DFT results

We ran DFT-LDA on the (001) surface of Ti2Ge (space group I4/mmm) (21.4 Å film) and found that its density of states N(E) averaged over approximately EF ± 0.2 eV is 1.128 states/eV per atom. We ran GGA-PBEsol on cubic Pu3Ga (remark: not the ground state) and found that its density of states N(E) averaged over approximately EF ± 0.2 eV is 3.125 states/eV per atom, its average vF is 1.172 10⁵ m/s, its spin polarization near the Fermi level is 73.69 % and its largest single-site spin moment (m_max) is 4.985 μ_B. When a (110)-oriented tetragonal Ti4IrCo surface (space group No. 123) (8.5 Å thick) is calculated with r2SCAN meta-GGA, the density of states N(E) averaged over approximately EF ± 0.2 eV is 0.802 states/eV per atom, the spin polarization near the Fermi level is 7.71 % and the largest single-site spin moment (m_max) is 1.377 μ_B. When the (11-20) surface of La3BiS2 (space group P-3m1) (4.3 Å film) is calculated with GGA-PBEsol (remark: doubtful), the density of states N(E) averaged over approximately EF ± 0.2 eV is 0.758 states/eV per atom.